DFT results

Within PBE, cubic NiPd3Al4 [Im-3m, #229] is found to have a formation energy of -0.78 eV/atom.

Within r2SCAN, monoclinic K4Tl2O3 [C2/m, #12] is found to have a net magnetization of 0.00 Bohr magnetons per atom.

orthorhombic MnThTe3 [Cmcm, #63] was studied in r2SCAN+rVV10, where its degree of spin polarisation of a current flowing in the best direction equals 0.0 %, its largest altermagnetic splitting between spin-up and spin-down bands equals 0.00 eV, its average AM spin splitting equals 0.000 eV and its altermagnetic (AM) stabilisation energy ΔE = min(E_non-AM) − min(E_AM) equals -1.9 meV per magnetic atom.

Within r2SCAN+rVV10, Mn2VBr6 [P2/m] is found to have a net magnetization of 0.78 Bohr magnetons per atom.